Calculated properties

compound; space group; case; method; remark; result
BiO8SbSrZr; Cm, no. 8; -; DFT-PBEsol; -; volume per atom 13.8 Å3/atom
AgAu2Ba4Bi; R3m, no. 160; R3m order with 50% unlike pairs; r²SCAN+SOC; doubtful: it includes the strain energy of another functional's geometry; relative energy vs. R-3m ordering -3.567 meV per atom
Fe6Sc2N; P4/mmm; -; DFT-PBEsol; -; "density 6.953 g/cm³; average distance from each atom to its closest neighbor 2.190 Å; a-axis lattice constant 3.945 Å; length of lattice vector c 6.736 Å; average Sc-site bond length (12 nearest neighbors) 2.661 Å"
Ca2CuInO3S; P4/nmm; on the lattice of Sr2CuInO3S; M06-SX; -; "calculated minimum direct band gap 1.615 eV; median optical transition energy 7.580 eV"
Hf3Sc3CoSb2; P-62m; -; DFT (LDA); -; E_form -0.62 eV atom⁻¹
Cu3KRb2Sb2; R-3m, no. 166; -; DFT-PBEsol; -; volume per atom 29.4 Å3/atom
Al3Ni2Rh; P3m1, no. 156; -; DFT-r2SCAN; -; "single-crystal elastic constant C33 351.0 GPa; single-crystal elastic constant C44 64.50 GPa; Poisson's ratio (Hill) 0.299; polycrystalline longitudinal sound velocity 6.331 km s⁻¹; isotropic aggregate VS 3.390 km s⁻¹; Debye temperature (elastic) 478.4 K"
AsIn6N5; P31m, no. 157; -2.4% uniaxial strain along [11-20], other dimensions held; vdW-DF-cx; -; calculated band gap 0.00 eV
S5Sb6Se; P1, no. 1; at 1 GPa; r²SCAN+D3(BJ); -; "a-axis lattice constant 5.538 Å; lattice parameter b 7.396 Å; length of lattice vector c 8.575 Å; density 5.126 g/cm³; average distance from each atom to its closest neighbor 2.534 Å; minimum first-shell distance around Se 2.653 Å"
Ba3ZrTi2O9; Amm2; +1% biaxial strain in the (001) plane; DFT-PBEsol; doubtful; hole effective mass (harmonic mean over directions) 1.360 m₀
Se6TaTiZr; P3m1, no. 156; +1.5% biaxial strain in the (0001) plane; GAM; -; N(E) within ~0.2 eV of EF 0.430 states/eV per atom
TiV2Cr; Fm-3m; -; DFT-r2SCAN; -; "N(E) within ~0.2 eV of EF 1.604 states/eV per atom; mean Fermi velocity ⟨vF⟩ 3.515 10⁵ m/s"
Ba2GeHfO6; P4/mmm, no. 123; -; DFT (LDA); -; electron band mass 0.30 m₀
SrCu2Se2; C2/c; -; DD-r²SCANH; -; calculated band gap 1.75 eV
Al2S3; I41md, no. 109; on the lattice of Al2Se3; DFT-HSE06; -; bulk modulus B0 22 GPa
Al5Cd; Pmma, no. 51; -; WC; -; N(E) within ~0.4 eV of EF 0.382 states/eV per atom